Calculated properties

- non-crystalline InGaZnO<sub>4</sub>, O atom (bonded to 1 In, 1 Ga and 1 Zn; 3.55 Å from the defect) at interstitial H (charge -1; as a hydroxyl; nearest metals Ga at 2.4 Å, Ga at 2.4 Å, Zn at 2.6 Å, Zn at 3.1 Å and Zn at 3.1 Å): r²SCAN (remark: such values missed their lab check; a learned potential made the glass; metals trap two of the electrons, and in HSE06 such forms are almost never as stable as charge +1; includes a lasting rearrangement of the glass; the sign means little, as η is near 1) electric quadrupole coupling constant C_Q of the O-17 nucleus -2.96 MHz, quadrupolar asymmetry parameter η<sub>Q</sub> 0.99